First-principles data

Calculations on C2H4 adsorbed on bare wurtzite ZnO(10-10) (coverage 0.75 per nm², intact) with RPBE-D3//r2SCAN+rVV10 yield a ΔE_ads (negative means binding) of -0.79 eV.

With r²SCAN, we obtain for the S_N–N_i complex in AlN (charge 0, Cs symmetry, atom: the defect's N, with 1 S and 3 Al as neighbours) an ωE (stiffest axis, all other atoms clamped) of 819 cm-1, a middle principal Einstein frequency of the atom with the rest of the lattice held fixed of 787 cm-1 and an Einstein wavenumber along the softest principal axis (all other atoms fixed) of 439 cm-1.

With r2SCAN+rVV10, we obtain for SiH3(NMe2) adsorbed on β-Si3N4(10-10) with 4.5 NH2 and 4.5 NH per nm² (coverage 0.76 per nm², intact) a Q_Bader(adsorbate), net of 0.00 e and an adsorption-induced vacuum level shift of -0.09 eV.

With ωB97M-V/SMD//B3LYP-D4, we obtain for aqueous Si-Ge scission with HF as the etching species (SiF3-GeH3 cluster for SiGe) (explicit solvation by 3 further H2O, 1 mol dm⁻³ etchant, by an associative mechanism) (remark: this method missed its lab check) a product complex (PC) electronic energy relative to infinitely separated reactants of -155.4 kJ mol⁻¹.

With r2SCAN+rVV10, we obtain for the band of the Ti-Cl stretch of Cl bonded to Ti (one mode per cell) at the reacting site after the step TiCl4 → TiCl3* + Cl* on clean Rh(111) (1.0 nm² surface cell) (remark: such values missed their lab check in r2SCAN+rVV10; the product may have lower forms) a harmonic wavenumber of 437 cm-1.

Calculations on Co_i in B-Nb2O5 (space group C2/c, monoclinic) (dopant-favourable growth limit, μ_Co − μ_Co(elemental) = 0 eV) with r2SCAN with HSE06 band edges (remark: a lower state may be missing; not converged with the cell's size; an unsure finite-size correction; not checked against measurements) yield a defect formation energy at the valence band maximum (q = +6) of -9.94 eV.

With PBEsol (partly with r2SCAN force constants) + T-matrix and Boltzmann transport, we obtain for H on Sb's site in zinc-blende GaSb (space group F-43m) (neutral, H relaxed off the site, like an interstitial beside a vacancy, 1e20 defects/cm³) (remark: the same calculation in r2SCAN missed its lab check; from a small supercell, whose images affect the defect strongly; the host's gap nearly or wholly closes in this functional; rough, as an atom is too loosely held to be harmonic) a drop in κ_lat at T = 300 K of 77 % and an increase in thermal resistivity at 300 K of 110 m K/kW.

Calculations on a Zn atom (bonded to 4 O; 3.17 Å from the defect) at interstitial H (charge +1; as a hydroxyl; nearest metals Zn at 2.4 Å, Zn at 2.5 Å, Zn at 2.6 Å, Ga at 2.9 Å and Zn at 3.2 Å) in amorphous In-Ga-Zn oxide (In:Ga:Zn = 2:1:3) with r²SCAN (remark: not checked against measurements; a learned potential made the glass; includes a lasting rearrangement of the glass; without the cell's charged background, about 0.2 eV higher per unit of positive charge; with the core hole its sign may differ) yield an initial-state contribution to the Zn 1s binding energy shift from the average over Zn atoms in the defect-free film of 0.13 eV and an initial-state ΔBE(Zn 1s) vs. the same atom without the defect of -0.07 eV.

With PBEsol, we obtain for Ge-doped Σ3 (112)[1-10] symmetric tilt grain boundary of fcc Ir (area per solute atom of 0.72 nm²) (remark: the same calculation in r2SCAN missed its lab check) a min E_seg vs. substitutional solute in bulk Ir (E_seg < 0: segregation favored) of -0.59 eV.

Calculations on a Cl atom (in Cl3Nb; bonded to Nb) of reacted NbCl5 (split into Cl3Nb (on Co and Si) and 2 × Cl (on Si)) on pristine CoSi2(111) terminated by a complete Si–Co–Si triple layer (coverage 0.91 × 10¹⁴ cm⁻²) with RPBE ΔSCF on r2SCAN+rVV10 geometries (remark: not checked against measurements; other products may be lower) yield a ΔEB(Cl 2p3/2) + Φ(adsorbate-free surface), relative to the average over 5 Cl bonded to Nb in gaseous NbCl5 of -2.94 eV.

With r2SCAN+rVV10, we obtain for a wurtzite-phase Al0.67Sc0.33N (0001) layer between two grounded Ti-terminated TiN (111) contacts (8 cation planes thick, ordered alloy with zigzag chains of the rarer cation, rock-salt TiN strained to fit the film, abrupt single-domain model, with Ru in place of the metal of the electrode's first plane at its top interface, polarized toward the top interface, at the interface that the polarization points toward) (remark: not checked against measurements; the electrode is strained by up to 5.6%) a Sc(film)–Ru(electrode) contacts per unit interface area of 14.5 per nm², a shortest distance from a film scandium atom to an electrode ruthenium atom of 2.78 Å and a mean contact distance between the film's scandium and the electrode's ruthenium atoms of 3.25 Å.

Calculations on the band of the wag of SH2 bonded to Zn (mixed with the rock of SH2 bonded to Zn; the lower in wavenumber of 2 such; 2 modes per cell) at the reacting site before the step S-H* + HfCl4 → S-HfCl3* + HCl on H2S/zb-ZnS(110) (one molecule per top-layer Zn, 1/3 dissociated into SH and H) (1.2 nm² surface cell) with PBEsol yield an ω_harm (intensity-weighted mean) of 517 cm-1.

With RPBE on r2SCAN geometries, we obtain for vacancy-assisted Mn migration in hexagonal MoP (space group P-6m2, hexagonal) (P sublattice, paired with V_P, rich limits at the elemental references or the onset of spontaneous vacancy formation, other compounds not considered) (remark: the same calculation in r2SCAN missed its lab check; an upper bound; diffusion in real samples may be far faster) an Ea for diffusion, equilibrium cv, Mo-rich of 3.23 eV and an Ea for diffusion, equilibrium cv, P-rich of 4.49 eV.

Calculations on an O atom (bonded to 1 Ga and 2 Zn at 1.81 to 1.93 Å) in amorphous GaZnO_x (Ga/Zn = 2/1) (quenched sample no. 6, free of defects) with HSE06 on r2SCAN geometries (remark: such values missed their lab check; a learned potential made the glass) yield an oxygen-17 quadrupolar coupling C_Q of 5.22 MHz.

Calculations on the Sc_Hf–Cu_i complex in monoclinic HfO2 (charge -1, spin 1/2, about C1 symmetry, nucleus: Hf with 7 O at 2.08 to 2.26 Å and 1 Cu at 2.68 Å, 2.68 Å from the atom with the most spin) with HSE06 (remark: this charge is never the stable one) yield a ∫(ρ↑ − ρ↓) dV over the atom's Voronoi cell of 0.103 electrons, a net s-electron spin within the atom's projector augmented-wave sphere of 0.001 electrons, a p-orbital spin population in the atom's PAW sphere of 0.002 electrons and a d-orbital spin population in the atom's PAW sphere of 0.088 electrons.

Calculations on the reaction O-WF5* + H2Se → O-WF4(SeH)* + HF (co-reactant's ligand exchange; following O-H* + WF6 → O-WF5* + HF; the grafted W is bonded to one O of the surface) on α-cristobalite SiO2(101) with a single-silanol density of 4.9 nm⁻² (cell area 1.63 nm²) with r2SCAN+rVV10 (remark: charges from the smooth valence density) yield a transition-state Bader charge of the reacting oxygen atom of -1.45 e, a transition-state Bader charge of the reacting tungsten atom of 3.15 e, a transition-state Bader charge of the reacting fluorine atom of -0.74 e and a transition-state Bader charge of the reacting selenium atom of -0.22 e.